Computed values

r²SCAN gives dissolved Be in WSi2 (I4/mmm) (rich limits set by the pure elements or spontaneous vacancies, ignoring other compounds) (remark: this method missed its lab check; may not be converged with the cell's size; this route is in doubt) an equilibrium activation energy of diffusion by Si vacancies, from its most stable site (W-rich) of 2.70 eV and an equilibrium activation energy of diffusion by Si vacancies, from its most stable site (Si-rich) of 3.16 eV.
RPBE on r2SCAN geometries predicts that Zn dissolved in ruthenium monosilicide (RuSi) (Pm-3m, cubic) (Δμi ≤ 0 and vacancy E_f ≥ 0 as the only bounds on the rich limits, no limits from other compounds) (remark: the same calculation in r2SCAN missed its lab check; may not be converged with the cell's size; this route is in doubt) has an equilibrium activation energy of diffusion by Si vacancies, from its most stable site (Ru-rich) of 1.95 eV and an equilibrium activation energy of diffusion by Si vacancies, from its most stable site (Si-rich) of 2.42 eV.
RPBE on r2SCAN geometries gives dissolved Cu in RhSi (Pnma) (rich limits set by the pure elements or spontaneous vacancies, ignoring other compounds) (remark: the same calculation in r2SCAN missed its lab check) an equilibrium activation energy of diffusion by Si vacancies, from its most stable site (Rh-rich) of 1.53 eV and an equilibrium activation energy of diffusion by Si vacancies, from its most stable site (Si-rich) of 5.46 eV.